## wurtzite BeO (space group P63mc), Hf on Be's site
hybrid DFT (HSE06) results
nearest-neighbour Hf–O distance, charge state -1: 2.01 Å
displacement of Hf from the lattice site in charge state -1: 0.54 Å
nearest-neighbour Hf–O distance, charge state -3: 1.97 Å
displacement of Hf from the lattice site in charge state -3: 0.40 Å
nearest-neighbour Hf–O distance, charge state -4: 2.00 Å
displacement of Hf from the lattice site in charge state -4: 0.41 Å

## α-quartz SiO2 (space group P3221), Hf on Si's site
DD-RSH-CAM results
nearest-neighbour Hf–O distance, charge state -2: 1.91 Å
displacement of Hf from the lattice site in charge state -2: 0.59 Å

## hexagonal La2O3 (space group P-3m1), Hf on La's site
DD-RSH-CAM results
remark: this charge state isn't settled
nearest-neighbour Hf–O distance, charge state +1: 2.13 Å
displacement of Hf from the lattice site in charge state +1: 0.23 Å
nearest-neighbour Hf–O distance, charge state -1: 2.03 Å
displacement of Hf from the lattice site in charge state -1: 0.70 Å

## α-aluminum(III) oxide (space group R-3c), Hf_Al
hybrid DFT (HSE06) results
nearest-neighbour Hf–O distance, charge state -3: 1.99 Å
displacement of Hf from the lattice site in charge state -3: 0.30 Å

## Pb2ZrTiO6 (lead zirconate titanate 50/50) (space group R3m), Hf_Zr
DD-RSH-CAM results
remark: this charge state isn't settled
nearest-neighbour Hf–O distance, charge state +4: 1.95 Å
displacement of Hf from the lattice site in charge state +4: 0.38 Å
nearest-neighbour Hf–O distance, charge state 0: 2.01 Å
displacement of Hf from the lattice site in charge state 0: 0.02 Å

## YAG (yttrium aluminium garnet) (space group Ia-3d), Hf_Y
hybrid DFT (HSE06) results
nearest-neighbour Hf–O distance, charge state +1: 2.19 Å
displacement of Hf from the lattice site in charge state +1: 0.00 Å
nearest-neighbour Hf–O distance, charge state 0: 2.25 Å
displacement of Hf from the lattice site in charge state 0: 0.00 Å

## MgAl2O4 spinel (space group Fd-3m), Hf on Al's site
hybrid DFT (HSE06) results
nearest-neighbour Hf–O distance, charge state +1: 2.06 Å
displacement of Hf from the lattice site in charge state +1: 0.00 Å
nearest-neighbour Hf–O distance, charge state 0: 2.07 Å
displacement of Hf from the lattice site in charge state 0: 0.01 Å
nearest-neighbour Hf–O distance, charge state -1: 2.13 Å
displacement of Hf from the lattice site in charge state -1: 0.26 Å

## Dy2O3 (space group Ia-3), Hf on Dy's site, on the 8a site with 6 O neighbours at a mean 2.28 Å
DD-RSH-CAM results
remark: this charge state isn't settled
nearest-neighbour Hf–O distance, charge state +1: 2.10 Å
displacement of Hf from the lattice site in charge state +1: 0.01 Å
nearest-neighbour Hf–O distance, charge state -1: 2.10 Å
displacement of Hf from the lattice site in charge state -1: 0.28 Å

## ferroelectric lithium metatantalate (space group R3c), Hf_Li
hybrid DFT (HSE06) results
remark: this charge state isn't settled
nearest-neighbour Hf–O distance, charge state +3: 2.03 Å
displacement of Hf from the lattice site in charge state +3: 0.01 Å
nearest-neighbour Hf–O distance, charge state +2: 2.06 Å
displacement of Hf from the lattice site in charge state +2: 0.15 Å

## tetragonal barium metatitanate, Hf_Ti
DFT (r2SCAN) results
remark: the perfect host is probably unstable at 0 K
nearest-neighbour Hf–O distance, charge state 0: 2.02 Å
displacement of Hf from the lattice site in charge state 0: 0.08 Å

## cubic strontium titanium trioxide (space group Pm-3m), Hf_Ti
DFT (r2SCAN) results
nearest-neighbour Hf–O distance, charge state 0: 2.02 Å
displacement of Hf from the lattice site in charge state 0: 0.01 Å

## α-tellurium(IV) oxide, Hf_Te
hybrid DFT (HSE06) results
remark: this charge state isn't settled
nearest-neighbour Hf–O distance, charge state +3: 2.07 Å
displacement of Hf from the lattice site in charge state +3: 0.93 Å
nearest-neighbour Hf–O distance, charge state 0: 1.93 Å
displacement of Hf from the lattice site in charge state 0: 0.01 Å
nearest-neighbour Hf–O distance, charge state -2: 1.99 Å
displacement of Hf from the lattice site in charge state -2: 0.19 Å